{"compound": "Os2Al3 (101)", "space_group": "I4/mmm", "system": "terminated by a half-occupied layer of Al, with Al and Os beneath", "method": "r2SCAN", "mean in-plane tensile surface stress [N/m]": 3.0}
{"compound": "Tl5Nb2S4Cl9", "space_group": "Immm", "system": "neutral Tl monovacancy (VTl), lattice site 2a (0 0 0), μ_Tl at the Tl-rich limit", "method": "r²SCAN+rVV10", "unrelaxed formation energy E_f [eV]": 1.85, "variation of the total magnetic moment [μ_B]": 1}
{"compound": "Y6CN2", "space_group": "C2/m", "method": "r²SCAN+rVV10", "minimum yttrium–nitrogen bond distance d_min [angstrom]": 2.40, "minimum yttrium–carbon bond distance d_min [angstrom]": 2.46}
{"compound": "Ba2Mg12Sn7 (11-20)", "space_group": "P-3", "system": "Mg-terminated, with Sn beneath, from the bulk band edges", "method": "r2SCAN", "EA [eV]": 3.44}
{"compound": "LaScCu2Si2 (0001)", "space_group": "P-3m1", "system": "La-terminated, with Si beneath", "method": "r2SCAN", "electron work function [eV]": 3.35}
{"compound": "CdZnSe2", "space_group": "P3m1", "system": "N on Se's site, site 1b at 1/3 2/3 0.85", "method": "HSE06", "remark": "further charges may be stable", "(0/−1) charge transition level above the VBM [eV]": 0.19, "(0/−1) charge transition level below the CBM [eV]": 1.56}
{"compound": "Ag5BiO4 (10-1)", "space_group": "P21/c", "system": "terminated by a half-occupied layer of Ag, with O, O, Ag2Bi, Ag2O4, Ag2Bi, O, O, 4 Ag and O beneath, from the bulk band edges", "method": "HSE06", "EA [eV]": 3.02}
{"compound": "monoclinic zirconium dioxide", "space_group": "P21/c", "system": "Si substitutional on Zr complexed with a Mg substitutional on Zr (SiZr–MgZr)", "method": "HSE06", "remark": "the host may rearrange around Mg_Zr–Si_Zr(+1); a lower state of Mg_Zr–Si_Zr(+1) may be missing; the host may rearrange around Mg_Zr(+2)", "Eb (energy cost of separating the pair) for Fermi level at the host's own trapped hole's level [eV]": 0.48}
{"compound": "Pu2C3-type lanthanum sesquicarbide (110)", "system": "terminated by 2 C, with C beneath and, on the other side, C-terminated, with La beneath", "method": "r2SCAN", "surface energy averaged over both terminations [J m⁻²]": 0.82, "tensile surface stress averaged over both faces and all in-plane directions [N/m]": -0.4}
{"compound": "HfxZn1−xRh (x = 0.5)", "space_group": "Pm-3m", "system": "random mixed crystal", "method": "r2SCAN", "mean separation between nearest-neighbor hafnium and rhodium atoms [angstrom]": 2.72, "mean separation between nearest-neighbor zinc and rhodium atoms [angstrom]": 2.69}
{"compound": "BaSr2GaO4F", "space_group": "I4/mcm", "system": "neutral Ba vacancy, Ba-rich", "method": "r2SCAN", "variation of the total magnetic moment [μ_B]": 0.0}
{"compound": "antimonyl chloride (100)", "space_group": "P21/c", "system": "Cl-terminated, with Sb and Cl beneath, from the bulk band edges", "method": "r2SCAN", "valence band maximum below the vacuum level [eV]": 7.12}
{"compound": "BaAg2SnTeSe3 (-111)", "space_group": "P1", "system": "TeSe-terminated, with BaAg beneath, from the bulk band edges", "method": "HSE06", "valence band maximum below the vacuum level [eV]": 4.82}
{"compound": "marcasite-type RuTe2", "space_group": "Pnnm", "system": "I on Te's site", "method": "r²SCAN with HSE06 band edges", "zero-phonon line for hole capture in charge state 0 [eV]": 0.68, "E_rel (h⁺ capture at q = 0) [eV]": 0.16, "avg. phonon energy (h⁺ capture at q = 0) [meV]": 21, "lower-bound estimate of the Huang–Rhys parameter S for hole trapping in charge state 0": 7.5, "classical hole capture barrier from the configuration coordinate diagram (initial charge 0) [eV]": 0.43, "peak emission energy Eem for hole capture at charge 0 (if radiative) [eV]": 0.52}
{"compound": "Zn5SeS4", "space_group": "I-4m2", "system": "Se on the Zn site (SeZn), at (0, 0, 0.2) on a 4e lattice site", "method": "r²SCAN with HSE06 band edges", "zero-phonon line for hole capture in charge state -1 [eV]": 2.10, "E_rel (h⁺ capture at q = -1) [eV]": 1.08, "peak emission energy Eem for hole capture at charge -1 (if radiative) [eV]": 1.02, "full width at half maximum of the emission band at 300 K for hole capture at charge -1 [eV]": 0.56}
{"compound": "MnNi3Al2 (01-12)", "space_group": "P-3m1", "system": "MnNi3Al2-terminated, with MnNi3Al2 beneath", "method": "r2SCAN", "mean in-plane tensile surface stress [N/m]": 2.6}
{"compound": "Ba3Mn2IrO9 (10-14)", "space_group": "R-3m", "system": "terminated by a half-occupied layer of O, with Mn2O2 beneath and, on the other side, terminated by a half-occupied layer of O, with Ba beneath", "method": "r2SCAN", "surface energy averaged over both terminations [J m⁻²]": 0.94, "tensile surface stress averaged over both faces and all in-plane directions [N/m]": 0.8}
{"compound": "3R-niobium diselenide", "system": "isolated Mn solute atom", "method": "r²SCAN+rVV10", "remark": "it replaces Nb", "solution energy at the solubility limit [eV]": 0.68, "solute misfit volume [Å³ per solute atom]": -3.6, "impurity magnetic moment [μ_B]": -3.0}
{"compound": "MgCd4Te5", "space_group": "R3m", "system": "Al substitutional on Mg (AlMg)", "method": "r²SCAN+rVV10 with HSE06 band edges", "(+1/0) charge transition level above the VBM [eV]": 1.76, "(+1/0) charge transition level below the CBM [eV]": 0.02}
{"compound": "InAsS3", "space_group": "Pnma", "system": "As on the In site (AsIn), at the defect's most favorable μ limit", "method": "r²SCAN+rVV10 with HSE06 band edges", "remark": "further charges may be stable", "ΔHf (EF = E_VBM + Eg/2) [eV]": -0.02}
{"compound": "As2SO6 (001)", "space_group": "P21212", "system": "terminated by 2 O, with As2S beneath", "method": "r²SCAN+rVV10", "calculated energy gap at the surface [eV]": 4.86}
{"compound": "hafnium silicate", "space_group": "I41/amd", "system": "H interstitial defect complexed with Si on the Hf site (H_{i}–Si_{Hf})", "method": "HSE06", "remark": "the host may rearrange around Si_Hf(+2)", "Eb (energy cost of separating the pair) for p-type limit, EF = Ev [eV]": 0.44}
{"compound": "Mg2SeS", "space_group": "P3m1", "system": "Se monovacancy (VSe)", "method": "r²SCAN with HSE06 band edges", "(+2/+1) charge transition level above the VBM [eV]": 1.95, "(+2/+1) charge transition level below the CBM [eV]": 1.91, "(+1/0) charge transition level above the VBM [eV]": 2.19, "(+1/0) charge transition level below the CBM [eV]": 1.67}
{"compound": "C11H16Ag4I4N4", "space_group": "P2/c", "method": "r²SCAN+rVV10", "calculated energy band gap of an isolated layer [eV]": 2.71, "calculated Eg,dir (monolayer) [eV]": 2.71, "calculated single-layer band gap including spin-orbit interaction [eV]": 2.60}